Simulation summary

With r2SCAN, we obtain for electron self-trapping in monoclinic O2Zr a trapping energy of 0.09 eV, a level below conduction band of 0.66 eV and a distortion energy of 0.57 eV.
With r2SCAN, we obtain for electron self-trapping in Cu3NbS2Se2 in Cmm2 (remark: no self-trapped carrier was found) a trapping energy of 0.00 eV.
Calculations on a self-trapped hole in Bi2AsS2 in C2/m with r2SCAN+rVV10 (remark: no self-trapped carrier was found) yield a trapping energy of 0.00 eV.
With r2SCAN, we obtain for electron self-trapping in Au3S3Sb in R3c (remark: no self-trapped carrier was found) a trapping energy of 0.00 eV.